DFT results

As measured, HfSiO4 (amorphous) has a band gap of 6.0 eV. Within GLLB-SC, hafnium(IV) silicate (I4₁/amd, no. 141) is found to have a theoretical band gap of 8.83 eV. Ca₃NSb (Pm3̄m, no. 221) (-3% equibiaxial strain in (111)) was studied in PBE0@PBE, where its theoretical band gap equals 1.84 eV. Within PBEsol, TiW₃ (P4/mmm, no. 123) is found to have a theoretical band gap of 0.00 eV. In the lab, SiSe2 (phase not stated) shows a band gap of 2.4 eV. Within PBE, SiSe2 (I-42d) is found to have a theoretical band gap of 2.38 eV.